Computed values

Calculations on interfacial B in the Cu(111)/N-TaN(0001) coincidence interface (N-terminated TaN, WC structure type) (solute coverage 1 atom per 0.66 nm², 4:3 coincidence cell, 30° rotation, TaN strained -0.6% and -0.6%) with GGA-PBEsol (remark: not checked against measurements; an idealized interface, with no sites tried inside the TaN) yield a segregation energy from an interstitial site in bulk Cu (negative if bound) (most stable site) of -1.54 eV.
Calculations on C at the coincidence interface of Cu(111) with C-terminated 3C-SiC(-1-1-1) (solute coverage 1 atom per 0.72 nm², 13:9 coincidence cell, 13.9° rotation, SiC strained -1.4% and -1.4%) with r²SCAN (remark: not checked against measurements; an idealized interface, with no sites tried inside the SiC) yield a segregation energy from an interstitial site in bulk Cu (negative if bound) (most stable site) of -0.31 eV.